Computed values

indium gallium antimonide In2GaSb3 (space group No. 156) / r2SCAN+D4 / E_f -0.20 eV/atom
CsCl-type CsBr / WC / E_f -2.13 eV/atom; vs observed: formation enthalpy -405.8 kJ/mol (298 K)
calcium niobium oxide Ca4Nb2O9 (space group No. 164) / SCAN (remark: doubtful: it includes the strain energy of another functional's geometry) / E_f -3.16 eV/atom
K2Co2P2O9 (space group No. 2) / PBE+U / E_f -2.25 eV/atom
Ir3Ni5Ge2Si6 (space group No. 6) / PET-OMat-S (machine-learned potential) / E_f -0.48 eV/atom
GeBi2Te4 (space group I-4m2) / GGA-PBEsol / E_f -0.05 eV/atom; vs observed: GeBi2Te4 (R-3m): formation enthalpy -114 kJ/mol
europium palladium phosphide Eu6Pd6P17 (space group No. 217) / PBE+U / E_f -0.74 eV/atom
WTaRh3Al7 (space group P312) / LDA (remark: doubtful: it includes the strain energy of another functional's geometry) / E_f -0.34 eV/atom
tantalum sulfide TaS (space group No. 62) / PET-MAD-S 1.6 (machine-learned potential) / E_f -0.91 eV/atom
Nb6As5P (space group No. 5) / PET-OMAD-S (machine-learned potential) / E_f -0.80 eV/atom
zincblende Si0.5Ge0.5 / LAK / E_f 0.04 eV/atom
Ga8Te2Se3S3 (space group No. 156) / PBE+D3(BJ) / E_f -0.52 eV/atom
PtNi3 (space group Pmmm) / SCAN (remark: doubtful: it includes the strain energy of another functional's geometry) / E_f -0.08 eV/atom
scandium indium nitride Sc5In2N7 (space group No. 139) / GGA-PBE / E_f -1.24 eV/atom
lithium vanadium cobalt oxide Li2VCo3O8 (space group No. 160) / GGA-PBE / E_f -1.57 eV/atom
aluminum tantalum oxide AlTaO4 (space group No. 115) / r²SCAN (remark: doubtful: it includes the strain energy of another functional's geometry) / E_f -3.01 eV/atom
Y4Sb2Se3 (space group No. 215) / r²SCAN / E_f -1.22 eV/atom
barium strontium tin oxide Ba2SrSn3O9 (space group No. 164) / r²SCAN (remark: doubtful: it includes the strain energy of another functional's geometry) / E_f -2.50 eV/atom
Ta-Mo-Co compound TaMoCo6 (space group No. 123) / SevenNet-0 (machine-learned potential) / E_f -0.14 eV/atom
hafnium tantalum niobium nitride HfTaNb5N7 (space group No. 8) / MACE-MPA-0 (machine-learned potential) / E_f -1.10 eV/atom
tin molybdenum selenide SnMoSe4 (space group No. 164) / MACE-MPA-0 (machine-learned potential) (remark: doubtful: it includes the strain energy of another functional's geometry) / E_f -0.28 eV/atom
Ni-Pt-Cu-Al compound NiPtCuAl (space group No. 216) / GGA-PBE / E_f -0.44 eV/atom
W2S3Se (space group Imm2) / LAK (remark: doubtful: it includes the strain energy of another functional's geometry) / E_f -0.76 eV/atom
ordered Sb1.5As3.5Ga2 (space group No. 160) / GGA-PBE (remark: doubtful: the cells may differ in a second way, such as a distortion that only some of them made, so their differences needn't come from the stated change) / E_f -0.11 eV/atom
TaWS2Se2, 2D form / PET-OMat-S (machine-learned potential) / E_f -0.82 eV/atom
δ′-NbN (space group No. 194) / LDA / E_f -1.38 eV/atom; vs observed: NbN (phase not stated): formation enthalpy -235.1 kJ/mol, or -1.218 eV/atom (298 K)
niobium tin telluride NbSnTe4 (space group No. 164) / GGA-PBEsol (remark: doubtful: it includes the strain energy of another functional's geometry) / E_f -0.18 eV/atom
ordered GaSe0.625S0.375 (space group No. 8) / r2SCAN+rVV10 (remark: doubtful: it includes the strain energy of another functional's geometry) / E_f -0.72 eV/atom
lead zirconium platinum oxide Pb3ZrPtO7 (space group No. 107) / GGA-PBE (remark: doubtful: it includes the strain energy of another functional's geometry) / E_f -1.39 eV/atom
ordered Al0.8Ga0.2N (space group No. 166) / PET-MAD-S 1.6 (machine-learned potential) / E_f -1.23 eV/atom
Pt-Cu-Al compound PtCu3Al8 (space group No. 5) / GGA-PBEsol (remark: doubtful: it includes the strain energy of another functional's geometry) / E_f -0.31 eV/atom
Au-In-Sn compound AuInSn3 (space group No. 9) / LDA (remark: doubtful: it includes the strain energy of another functional's geometry) / E_f -0.08 eV/atom